Simulation summary

Zr₅Si₃/Si (111) interface, with Au segregation by r²SCAN with HSE06 band edges (remark: this method failed its lab check) => φBn 0.37 eV, φBp 0.75 eV
ScRu/CdTe (001) interface by r²SCAN with HSE06 band edges (remark: this method failed its lab check) => φBn 0.21 eV, φBp 1.04 eV